Hf(NH3) adsorbed on Hf/N-terminated HfN(100) by rev-vdW-DF2 (remark: the program warned about an electronic state) => shortest bond from adsorbate Hf to surface N 2.11 Å, shortest bond from adsorbate Hf to surface Hf 3.07 Å, Hf-N bond length within the adsorbate 2.36 Å, N-H bond length within the adsorbate 1.03 Å
Hf(OEt)4 adsorbed on TiN(111), with a full layer of NH in the places of the next N, molecularly adsorbed at 0.68 per nm² by vdW-DF2 (remark: an idealized termination) => shortest bond from adsorbate Hf to surface N 2.23 Å
Hf(OMe)4 adsorbed on amorphous Si3N4 with 4.3 NH2 and 4.3 NH per nm², molecularly adsorbed at 0.86 per nm² by r²SCAN+rVV10 (remark: one small patch, and a learned potential made the glass; the surface is metastable, as it has a lower form) => shortest bond from adsorbate Hf to surface N 2.24 Å, shortest bond from adsorbate O to surface Si 1.83 Å, shortest hydrogen bond (N-H···O, from the surface's H to the acceptor) 2.14 Å, largest change in Hf-O bond length on adsorption 0.301 Å, largest change in C-O bond length on adsorption 0.022 Å